WAg8Ge7Si8P24 [Cm] by r2SCANh (remark: the magnetic order is undecided) → maximum magnetic moment on an individual atom 0.24 μ_B, volume magnetization μ0M 0.00 T